Computed values

DFT-LDA gives Na2Ni2CS (P4mm) a density of states within about 0.2 eV of the Fermi level of 0.422 states/eV per atom.